Calculated properties

Within r2SCAN on HSE06 geometries, an O–O defect pair (O_P–O_P) in indium(III) phosphide (net charge +1, electron spin 1/2, roughly Cs local symmetry) (remark: this charge is never the stable one) is found to have a net spin on all the In atoms of 0.45 electrons, a net spin on all the O atoms of 0.14 electrons and a net spin on all the P atoms of 0.41 electrons.
Mo substituting for In (Mo_In) in c-indium sesquioxide (+2 charge state, spin-1/2, at the In site with 6 O neighbors at an average distance of 2.19 Å, near-C2 symmetry) was studied in r2SCAN on HSE06 geometries, where its net spin on all the In atoms equals 0.04 electrons, its net spin on all the Mo atoms equals 0.79 electrons and its net spin on all the O atoms equals 0.16 electrons.